First-principles data

Compound, Symmetry, Functional, Alloy formation enthalpy from the Fm-3m parent compounds AlN and GaN [meV per atom]
AlGaN2, P4/mmm, MACE-MPA-0 (machine-learned potential), 55.25